1. rearranged form of amorphous SiO2 with OH, recoil ejection of H from the surface, outward normal impulse on an outermost hydrogen atom bound to 1 surface oxygen atom, 1.45 nm² simulation cell at 0 K: r²SCAN+rVV10 on r²SCAN geometries (remark: not checked against measurements; a learned potential made the glass) energy required to fully detach neutral H without re-optimisation of any atomic positions 5.50 eV
2. monoclinic HfO₂, Ruᵢ center, lowest-energy configuration for each charge state: HSE06 hybrid DFT (remark: the supercell may bias an open shell's anisotropy; not checked against measurements) biaxial strain coefficient of the formation energy ((001) plane, tensile strain positive) in charge state +1, Fermi energy at the valence-band maximum -162 meV/%, linear coefficient of E_f(ε) for uniaxial stress in the [100] direction, ε > 0 in tension, charge state +1, ε_F at the VBM -71 meV/%
3. Rh/Ru/Rh via interface, fcc Rh(111) on both sides, with 7 atomic planes of hcp Ru(0001), listed from the bottom up, strained by up to 0.4%, close-packed rows parallel, the two leads twinned: DFT (PBEsol) (remark: the same calculation in r2SCAN missed its lab check; an idealized interface) Ru/upper Rh interface work of adhesion 5.49 J m⁻²
4. amorphous InZnO_x (In/Zn = 1/3), In atom (neighbours O at 2.16, 2.18, 2.18, 2.20, 2.23 and 2.34 Å; nearest metal Zn at 3.03 Å), quenched sample no. 4, free of defects: r2SCAN meta-GGA (remark: not checked against measurements; a learned potential made the glass) In 1s BE shift (initial state only) vs. mean In BE of the defect-free film -0.04 eV
5. a-InGaZnO (In:Ga:Zn = 4:2:3), In atom (bonded to 6 O; 3.61 Å from the defect) at interstitial H (charge +1; as a hydroxyl; nearest metals Zn at 2.4 Å, In at 2.5 Å, Zn at 2.5 Å, In at 2.6 Å and In at 2.6 Å): HSE06 on r²SCAN geometries (remark: such values missed their lab check, which had only other elements; a learned potential made the glass) indium-115 quadrupolar coupling C_Q 120 MHz
6. amorphous InGaZnO4 (cooled at 270 K/ps), Ga atom (bonded to 4 O; 3.48 Å from the defect) at an O vacancy holding one H (charge -1; as H on metal; the missing O was bonded to 2 In and 1 Ga; nearest metals Zn at 1.7 Å, In at 2.0 Å, In at 2.5 Å, Zn at 3.0 Å and Ga at 3.5 Å): HSE06 on r²SCAN geometries (remark: such values missed their lab check; a learned potential made the glass; it may ionize in a larger cell; metals trap two of the electrons, and in HSE06 such forms are almost never as stable as charge +1) C_Q (e²qQ/h) of ⁷¹Ga 20.2 MHz
7. Si_Ti in an amorphous-HfO₂ stack between TiN(001) electrodes carrying 5.2×10¹⁴ additional O per cm², interface 1, 0.9 Å from the electrode's outermost plane, site bonded to 5 N and 1 O, 8.6×10¹³ /cm²: HSE06 hybrid DFT (remark: one site in one model; the defect moves or rebonds away from this site; includes another atom's leaving its site; a hybrid's energy for a metal is a doubtful reference; not checked against measurements) formation energy at the electrode Fermi level, referenced to Si and hcp Ti 1.23 eV
8. reaction (EtCp)* → cyclo[C(CHCH3)CHCHCHCH]* + H* on Si-terminated CoSi2(111): optB88-vdW//rev-vdW-DF2 (remark: the same calculation in rev-vdW-DF2 missed its lab check; the barrier may be too low, as DFT didn't follow the whole path) E_a from the adsorbed reactant 0.95 eV
9. gas-phase reaction GeMe3(NEt2) → GeMe2(NEt2) + Me: a collision-limit estimate on ωB97M(2)//PBE0-D3(BJ) (remark: not checked against measurements) upper-bound log10 k(p→∞) at 200 °C, with k in s⁻¹ -17.6, upper-bound log10 k(p→∞) at 300 °C, with k in s⁻¹ -11.3, upper-bound log10 k(p→∞) at 400 °C, with k in s⁻¹ -6.9
10. antiparallel BL PtSe₂ in the AbC AcB → AbC BaC sliding transition, compressed along the stacking direction at 8 GPa, stacking written bottom first, anions in caps: rev-vdW-DF2 (remark: not checked against measurements; sensitive to the choice of valence shells) energy per unit length of a shear soliton (FK model) 1.626 eV/nm, tensile domain-wall energy per unit length in the FK model 2.707 eV/nm, width of a tensile stacking boundary according to the Frenkel-Kontorova model 2.50 nm
11. gaseous W(NtBu), name: (tert-butylimido)tungsten: PBE0-D3(BJ)//ωB97X-D3(BJ) (remark: not checked against measurements) ionisation energy (vertical) 6.37 eV, adiabatic ionization energy 6.36 eV, EA (vertical) 0.50 eV, adiabatic electron affinity EA_ad 0.60 eV, vertical photodetachment energy of the anion 0.89 eV
12. gas-phase dissociative ionization e⁻ + Sn(OH)(dmap) → Sn(OH)⁺ + dmap + 2 e⁻, dmap: 1-dimethylamino-2-propoxo: PBE0-D3(BJ)//ωB97X-D3(BJ) (remark: not checked against measurements) thermochemical threshold E_th(0 K) 10.69 eV